{"compound": "La-doped HfO2/SiO2 on Si(001)", "system": "model's 24 O atoms bonded to two Si in the amorphous SiO2 on the channel's lower face in a stack", "method": "PBEsol on HSE06 geometries", "remark": "atoms' shifts narrowly missed their lab check; one small model of the interface; includes this model's interface dipole", "average oxygen 1s binding-energy shift without final-state effects, measured from the mean line position inside the amorphous SiO2 on the channel's upper surface [eV]": -0.18, "lowest O 1s binding energy shift in the initial-state approximation with respect to the average line position within the amorphous SiO2 on top of the channel [eV]": -0.58, "maximum O 1s BE shift without core-hole relaxation, w.r.t. the mean inside the a-SiO2 on the channel's top side [eV]": 0.12}
{"compound": "InGaZnO4 with an amorphous structure", "system": "11 O atoms (those within 4 Å of the defect) at an O vacancy (charge 0; the missing O was bonded to 2 Ga and 1 Zn; nearest metals Ga at 1.4 Å, Ga at 1.5 Å, Zn at 2.8 Å, In at 2.9 Å and In at 3.4 Å)", "method": "r2SCAN", "remark": "not checked against measurements; a learned potential made the glass; includes a lasting rearrangement of the glass", "average O 1s XPS binding-energy shift (initial-state approximation, referenced to the same atoms without the defect) [eV]": -0.10}
{"compound": "a-In–Ga–Zn–O with cation ratio In:Ga:Zn = 2:1:1", "system": "10 non-hydroxyl O atoms (those within 4 Å of the defect) at interstitial H (charge -1; as a hydroxyl; nearest metals In at 2.6 Å, In at 2.6 Å, Ga at 2.6 Å, In at 3.0 Å and In at 3.1 Å)", "method": "r2SCAN", "remark": "not checked against measurements; a learned potential made the glass; it may ionize in a larger cell; metals trap two of the electrons, and in HSE06 such forms are almost never as stable as charge +1; includes a lasting rearrangement of the glass; without the cell's charged background, about 0.2 eV higher per unit of positive charge", "average O 1s XPS binding-energy shift (initial-state approximation, referenced to the same atoms without the defect) [eV]": -0.07}
{"compound": "a-In–Ga–Zn–O with cation ratio In:Ga:Zn = 10:1:1", "system": "105 O atoms, quenched sample no. 1, free of defects", "method": "r2SCAN", "remark": "not checked against measurements; a learned potential made the glass", "site-averaged O 1s binding energy shift ΔE_B without final-state effects for the 9 atoms with a first coordination shell of 2 In and 1 Ga, relative to the overall O average [eV]": 0.01, "initial-state O 1s core-level shift (CLS) averaged over the 4 sites bonded to 2 In, 1 Ga and 1 Zn and referenced to the mean binding energy of all O sites [eV]": 0.08, "site-averaged O 1s binding energy shift ΔE_B without final-state effects for the 4 atoms with a first coordination shell of 2 In and 1 Zn, relative to the overall O average [eV]": -0.22, "mean initial-state O 1s BE shift of the 24 atoms with 3 In nearest neighbors (vs. the overall O mean) [eV]": -0.21, "site-averaged O 1s binding energy shift ΔE_B without final-state effects for the 10 atoms with a first coordination shell of 3 In and 1 Ga, relative to the overall O average [eV]": 0.35, "site-averaged O 1s binding energy shift ΔE_B without final-state effects for the 16 atoms with a first coordination shell of 3 In and 1 Zn, relative to the overall O average [eV]": 0.05}
{"compound": "a-In–Ga–Zn–O with cation ratio In:Ga:Zn = 1:1:2", "system": "12 O atoms (those within 4 Å of the defect) at an O vacancy holding one H (charge +1; as H on metal; the missing O was bonded to 2 In and 2 Zn; nearest metals In at 1.9 Å, Zn at 2.5 Å, In at 2.6 Å, Zn at 3.0 Å and Zn at 3.4 Å)", "method": "r2SCAN", "remark": "not checked against measurements; a learned potential made the glass; without the cell's charged background, about 0.2 eV higher per unit of positive charge", "average O 1s XPS binding-energy shift (initial-state approximation, referenced to the same atoms without the defect) [eV]": 0.09}
{"compound": "amorphous In-Ga-O with In:Ga = 2:1", "system": "13 O atoms (those within 4 Å of the defect) at an O vacancy (charge +2; the missing O was bonded to 1 In and 2 Ga; nearest metals Ga at 2.1 Å, In at 2.4 Å, Ga at 2.6 Å, In at 3.3 Å and In at 3.3 Å)", "method": "r2SCAN", "remark": "not checked against measurements; a learned potential made the glass; without the cell's charged background, about 0.2 eV higher per unit of positive charge", "average O 1s XPS binding-energy shift (initial-state approximation, referenced to the same atoms without the defect) [eV]": 0.18}
{"compound": "a-In–Ga–Zn–O with cation ratio In:Ga:Zn = 5:1:6", "system": "12 O atoms (those within 4 Å of the defect) at an O vacancy holding one H (charge -1; as H on metal; the missing O was bonded to 1 In, 1 Ga and 1 Zn; nearest metals Ga at 1.6 Å, In at 2.2 Å, Zn at 2.9 Å, In at 3.3 Å and In at 3.5 Å)", "method": "r2SCAN", "remark": "not checked against measurements; a learned potential made the glass; it may ionize in a larger cell; metals trap two of the electrons, and in HSE06 such forms are almost never as stable as charge +1; without the cell's charged background, about 0.2 eV higher per unit of positive charge", "average O 1s XPS binding-energy shift (initial-state approximation, referenced to the same atoms without the defect) [eV]": -0.13}
{"compound": "HfO2/SiO2 on Si0.75Ge0.25(001) strained to Si", "system": "model's 24 O atoms bonded to two Si in the amorphous SiO2 on the channel's upper face in a stack", "method": "PBEsol on HSE06 geometries", "remark": "atoms' shifts narrowly missed their lab check; one small model of the interface; the alloy is an ordered stand-in", "average oxygen 1s binding-energy shift without final-state effects, measured from the mean line position inside the amorphous SiO2 on the channel's upper surface [eV]": -0.01, "lowest O 1s binding energy shift in the initial-state approximation with respect to the average line position within the amorphous SiO2 on top of the channel [eV]": -0.24, "maximum O 1s BE shift without core-hole relaxation, w.r.t. the mean inside the a-SiO2 on the channel's top side [eV]": 0.40}
{"compound": "a-In–Ga–Zn–O with cation ratio In:Ga:Zn = 1:1:4", "system": "14 non-hydroxyl O atoms (those within 4 Å of the defect) at interstitial H (charge -1; as a hydroxyl; nearest metals Zn at 2.4 Å, Zn at 2.5 Å, Ga at 2.5 Å, Ga at 2.8 Å and In at 3.2 Å)", "method": "r2SCAN", "remark": "not checked against measurements; a learned potential made the glass; it may ionize in a larger cell; metals trap two of the electrons, and in HSE06 such forms are almost never as stable as charge +1; includes a lasting rearrangement of the glass; without the cell's charged background, about 0.2 eV higher per unit of positive charge", "average O 1s XPS binding-energy shift (initial-state approximation, referenced to the same atoms without the defect) [eV]": -0.11}
{"compound": "amorphous In-Zn-O with In:Zn = 5:1", "system": "13 O atoms (those within 4 Å of the defect) at an O vacancy (charge +2; the missing O was bonded to 4 In; nearest metals In at 2.1 Å, In at 2.2 Å, In at 2.4 Å, In at 2.8 Å and In at 3.6 Å)", "method": "r2SCAN", "remark": "not checked against measurements; a learned potential made the glass; without the cell's charged background, about 0.2 eV higher per unit of positive charge", "average O 1s XPS binding-energy shift (initial-state approximation, referenced to the same atoms without the defect) [eV]": 0.02}
{"compound": "amorphous In-Ga-Zn oxide (In:Ga:Zn = 3:1:2)", "system": "11 non-hydroxyl O atoms (those within 4 Å of the defect) at interstitial H (charge +1; as a hydroxyl; nearest metals In at 2.6 Å, In at 2.7 Å, Ga at 2.9 Å, In at 3.0 Å and Ga at 3.1 Å)", "method": "r2SCAN", "remark": "not checked against measurements; a learned potential made the glass; without the cell's charged background, about 0.2 eV higher per unit of positive charge", "average O 1s XPS binding-energy shift (initial-state approximation, referenced to the same atoms without the defect) [eV]": 0.11}
{"compound": "amorphous In-Ga oxide (In:Ga = 3:1)", "system": "12 O atoms (those within 4 Å of the defect) at an O vacancy (charge 0; the missing O was bonded to 1 In and 2 Ga; nearest metals Ga at 1.6 Å, Ga at 1.9 Å, In at 2.0 Å, Ga at 3.2 Å and In at 3.2 Å)", "method": "r2SCAN", "remark": "not checked against measurements; a learned potential made the glass", "average O 1s XPS binding-energy shift (initial-state approximation, referenced to the same atoms without the defect) [eV]": -0.03}
{"compound": "a-In–Ga–Zn–O with cation ratio In:Ga:Zn = 5:1:3", "system": "12 non-hydroxyl O atoms (those within 4 Å of the defect) at interstitial H (charge -1; as a hydroxyl; nearest metals Zn at 2.4 Å, Ga at 2.5 Å, In at 2.6 Å, In at 2.7 Å and In at 2.8 Å)", "method": "r2SCAN", "remark": "not checked against measurements; a learned potential made the glass; metals trap two of the electrons, and in HSE06 such forms are almost never as stable as charge +1; without the cell's charged background, about 0.2 eV higher per unit of positive charge", "average O 1s XPS binding-energy shift (initial-state approximation, referenced to the same atoms without the defect) [eV]": -0.09}
{"compound": "a-In–Ga–Zn–O with cation ratio In:Ga:Zn = 4:1:1", "system": "9 O atoms (those within 4 Å of the defect) at an O vacancy (charge +2; the missing O was bonded to 3 In and 1 Ga; nearest metals In at 2.2 Å, Ga at 2.2 Å, In at 2.4 Å, In at 2.7 Å and Zn at 3.0 Å)", "method": "r2SCAN", "remark": "not checked against measurements; a learned potential made the glass; includes a lasting rearrangement of the glass; without the cell's charged background, about 0.2 eV higher per unit of positive charge", "average O 1s XPS binding-energy shift (initial-state approximation, referenced to the same atoms without the defect) [eV]": 0.33}
{"compound": "W(110)–amorphous Al2O3–W(110) junction with O added at an areal density of 6.2 nm⁻²", "system": "model's 4 O atoms bonded to two W and one Al in the amorphous Al2O3 in a stack", "method": "PBEsol on r²SCAN geometries", "remark": "atoms' shifts narrowly missed their lab check; one small model of the interface; the stack has a lower, rebuilt form; the shift's zero is unsure by a few tenths of an eV", "average initial-state contribution to the O 1s binding-energy shift, measured from the mean line 3 to 5.5 Å into the amorphous Al2O3 from the metal [eV]": 0.15, "minimum O 1s initial-state CLS with respect to the average line position 3–5.5 Å from the metal in a-Al2O3 [eV]": 0.00, "max. initial-state O 1s BE shift vs. the mean BE in a-Al2O3, 3–5.5 Å from the metal [eV]": 0.24}
{"compound": "a-In–Ga–Zn–O with cation ratio In:Ga:Zn = 2:1:2", "system": "12 O atoms (those within 4 Å of the defect) at an O vacancy (charge +2; the missing O was bonded to 2 In and 1 Zn; nearest metals In at 2.1 Å, In at 2.4 Å, Zn at 2.7 Å, Ga at 3.1 Å and Zn at 3.4 Å)", "method": "r2SCAN", "remark": "not checked against measurements; a learned potential made the glass; without the cell's charged background, about 0.2 eV higher per unit of positive charge", "average O 1s XPS binding-energy shift (initial-state approximation, referenced to the same atoms without the defect) [eV]": 0.33}
{"compound": "a-In–Ga–Zn–O with cation ratio In:Ga:Zn = 3:2:1", "system": "13 O atoms (those within 4 Å of the defect) at an O vacancy (charge 0; the missing O was bonded to 2 In and 1 Ga; nearest metals In at 1.8 Å, In at 2.3 Å, Ga at 2.6 Å, Ga at 3.0 Å and Ga at 3.3 Å)", "method": "r2SCAN", "remark": "not checked against measurements; a learned potential made the glass; it may ionize in a larger cell", "average O 1s XPS binding-energy shift (initial-state approximation, referenced to the same atoms without the defect) [eV]": 0.00}
{"compound": "amorphous Ga-Zn-O with Ga:Zn = 5:1", "system": "15 O atoms (those within 4 Å of the defect) at an O vacancy holding two H (charge 0; as two H on metals; the missing O was bonded to 3 Ga; nearest metals Ga at 1.6 Å, Ga at 2.0 Å, Ga at 2.1 Å, Ga at 3.5 Å and Ga at 3.5 Å)", "method": "r2SCAN", "remark": "not checked against measurements; a learned potential made the glass", "average O 1s XPS binding-energy shift (initial-state approximation, referenced to the same atoms without the defect) [eV]": -0.03}
{"compound": "amorphous In-Ga-Zn oxide (In:Ga:Zn = 4:2:3)", "system": "96 O atoms, defect-free, quenched sample 5", "method": "r2SCAN", "remark": "not checked against measurements; a learned potential made the glass", "site-averaged O 1s binding energy shift ΔE_B without final-state effects for the 6 atoms with a first coordination shell of 1 Ga and 2 Zn, relative to the overall O average [eV]": -0.23, "site-averaged O 1s binding energy shift ΔE_B without final-state effects for the 3 atoms with a first coordination shell of 1 Ga and 3 Zn, relative to the overall O average [eV]": 0.38, "site-averaged O 1s binding energy shift ΔE_B without final-state effects for the 10 atoms with a first coordination shell of 2 In and 1 Ga, relative to the overall O average [eV]": -0.10, "initial-state O 1s core-level shift (CLS) averaged over the 7 sites bonded to 2 In, 1 Ga and 1 Zn and referenced to the mean binding energy of all O sites [eV]": 0.43, "site-averaged O 1s binding energy shift ΔE_B without final-state effects for the 6 atoms with a first coordination shell of 2 In and 1 Zn, relative to the overall O average [eV]": -0.55, "site-averaged O 1s binding energy shift ΔE_B without final-state effects for the 12 atoms with a first coordination shell of 2 In and 2 Zn, relative to the overall O average [eV]": 0.02}
{"compound": "In2O3 with an amorphous structure", "system": "13 non-hydroxyl O atoms (those within 4 Å of the defect) at interstitial H (charge -1; as a hydroxyl; nearest metals In at 2.6 Å, In at 2.7 Å, In at 2.8 Å, In at 2.9 Å and In at 2.9 Å)", "method": "r2SCAN", "remark": "not checked against measurements; a learned potential made the glass; it may ionize in a larger cell; metals trap two of the electrons, and in HSE06 such forms are almost never as stable as charge +1; includes a lasting rearrangement of the glass; without the cell's charged background, about 0.2 eV higher per unit of positive charge", "average O 1s XPS binding-energy shift (initial-state approximation, referenced to the same atoms without the defect) [eV]": 0.00}
{"compound": "a-In–Ga–Zn–O with cation ratio In:Ga:Zn = 2:3:1", "system": "102 O atoms, quenched sample no. 2, free of defects", "method": "r2SCAN", "remark": "not checked against measurements; a learned potential made the glass", "site-averaged O 1s binding energy shift ΔE_B without final-state effects for the 9 atoms with a first coordination shell of 2 Ga and 1 Zn, relative to the overall O average [eV]": -0.16, "mean initial-state O 1s BE shift of the 9 atoms with 3 Ga nearest neighbors (vs. the overall O mean) [eV]": -0.12, "site-averaged O 1s binding energy shift ΔE_B without final-state effects for the 9 atoms with a first coordination shell of 2 In and 1 Ga, relative to the overall O average [eV]": -0.21, "site-averaged O 1s binding energy shift ΔE_B without final-state effects for the 5 atoms with a first coordination shell of 2 In and 2 Ga, relative to the overall O average [eV]": 0.21, "initial-state O 1s core-level shift (CLS) averaged over the 9 sites bonded to 2 In, 1 Ga and 1 Zn and referenced to the mean binding energy of all O sites [eV]": 0.19, "mean initial-state O 1s BE shift of the 3 atoms with 3 In nearest neighbors (vs. the overall O mean) [eV]": -0.06}
{"compound": "amorphous Ga-Zn-O with Ga:Zn = 1:1", "system": "12 O atoms (those within 4 Å of the defect) at an O vacancy (charge 0; the missing O was bonded to 1 Ga and 2 Zn; nearest metals Ga at 1.4 Å, Zn at 1.6 Å, Zn at 2.2 Å, Ga at 3.1 Å and Ga at 3.5 Å)", "method": "r2SCAN", "remark": "not checked against measurements; a learned potential made the glass", "average O 1s XPS binding-energy shift (initial-state approximation, referenced to the same atoms without the defect) [eV]": -0.12}
{"compound": "amorphous HfO2 on amorphous InGaZnO4", "system": "model's 4 O atoms bonded to two Zn and one Ga in the amorphous InGaZnO4 in a stack", "method": "PBEsol on HSE06 geometries", "remark": "atoms' shifts narrowly missed their lab check; one small model of the interface", "average initial-state binding-energy shift ΔE_B of the O 1s level from its mean in the interior of the amorphous InGaZnO4 [eV]": -0.38, "min ΔE_B(O 1s, initial state) relative to the amorphous InGaZnO4 interior mean [eV]": -0.75, "maximum initial-state O 1s XPS chemical shift, measured from the mean peak position inside the amorphous InGaZnO4 [eV]": 0.20}
{"compound": "amorphous In-Zn oxide (In:Zn = 1:5)", "system": "78 O atoms, defect-free, quenched sample 1", "method": "r2SCAN", "remark": "not checked against measurements; a learned potential made the glass", "site-averaged O 1s binding energy shift ΔE_B without final-state effects for the 9 atoms with a first coordination shell of 2 In and 2 Zn, relative to the overall O average [eV]": 0.07, "site-averaged O 1s binding energy shift ΔE_B without final-state effects for the 4 atoms with a first coordination shell of 1 In and 2 Zn, relative to the overall O average [eV]": -0.46, "site-averaged O 1s binding energy shift ΔE_B without final-state effects for the 32 atoms with a first coordination shell of 1 In and 3 Zn, relative to the overall O average [eV]": 0.04, "mean initial-state O 1s BE shift of the 25 atoms with 4 Zn nearest neighbors (vs. the overall O mean) [eV]": -0.04, "mean initial-state O 1s BE shift of the 3 atoms with 5 Zn nearest neighbors (vs. the overall O mean) [eV]": 0.30}
{"compound": "a-In–Ga–Zn–O with cation ratio In:Ga:Zn = 2:2:1", "system": "98 O atoms, quenched sample no. 2, free of defects", "method": "r2SCAN", "remark": "not checked against measurements; a learned potential made the glass", "mean initial-state O 1s BE shift of the 5 atoms with 3 In nearest neighbors (vs. the overall O mean) [eV]": -0.36, "site-averaged O 1s binding energy shift ΔE_B without final-state effects for the 4 atoms with a first coordination shell of 3 In and 1 Zn, relative to the overall O average [eV]": 0.01, "site-averaged O 1s binding energy shift ΔE_B without final-state effects for the 14 atoms with a first coordination shell of 1 In and 2 Ga, relative to the overall O average [eV]": -0.02, "initial-state O 1s core-level shift (CLS) averaged over the 11 sites bonded to 1 In, 1 Ga and 1 Zn and referenced to the mean binding energy of all O sites [eV]": -0.02, "initial-state O 1s core-level shift (CLS) averaged over the 5 sites bonded to 1 In, 1 Ga and 2 Zn and referenced to the mean binding energy of all O sites [eV]": 0.21}
{"compound": "a-In–Ga–Zn–O with cation ratio In:Ga:Zn = 1:2:1", "system": "99 O atoms, quenched sample no. 3, free of defects", "method": "r2SCAN", "remark": "not checked against measurements; a learned potential made the glass", "initial-state O 1s core-level shift (CLS) averaged over the 6 sites bonded to 1 In, 1 Ga and 2 Zn and referenced to the mean binding energy of all O sites [eV]": -0.09}
{"compound": "amorphous In-Ga-Zn oxide (In:Ga:Zn = 3:1:1)", "system": "12 O atoms (those within 4 Å of the defect) at an O vacancy holding one H (charge +1; as H on metal; the missing O was bonded to 2 In and 1 Ga; nearest metals Ga at 1.6 Å, In at 2.2 Å, In at 2.6 Å, In at 3.2 Å and In at 3.6 Å)", "method": "r2SCAN", "remark": "not checked against measurements; a learned potential made the glass; without the cell's charged background, about 0.2 eV higher per unit of positive charge", "average O 1s XPS binding-energy shift (initial-state approximation, referenced to the same atoms without the defect) [eV]": 0.13}
{"compound": "Ga2O3 with an amorphous structure", "system": "15 O atoms (those within 4 Å of the defect) at an O vacancy holding one H (charge -1; as H on metal; the missing O was bonded to 3 Ga; nearest metals Ga at 1.7 Å, Ga at 1.9 Å, Ga at 2.3 Å, Ga at 3.4 Å and Ga at 3.6 Å)", "method": "r2SCAN", "remark": "not checked against measurements; a learned potential made the glass; metals trap two of the electrons, and in HSE06 such forms are almost never as stable as charge +1; without the cell's charged background, about 0.2 eV higher per unit of positive charge", "average O 1s XPS binding-energy shift (initial-state approximation, referenced to the same atoms without the defect) [eV]": -0.12}
{"compound": "HfO2 on In3GaZn2O8 (both amorphous)", "system": "model's 4 O atoms bonded to two In and one Zn in the amorphous In3GaZn2O8 in a stack", "method": "PBEsol on HSE06 geometries", "remark": "atoms' shifts narrowly missed their lab check; one small model of the interface", "average initial-state binding-energy shift ΔE_B of the O 1s level from its mean in the interior of the amorphous In3GaZn2O8 [eV]": -0.33, "min ΔE_B(O 1s, initial state) relative to the amorphous In3GaZn2O8 interior mean [eV]": -0.49, "maximum initial-state O 1s XPS chemical shift, measured from the mean peak position inside the amorphous In3GaZn2O8 [eV]": 0.03}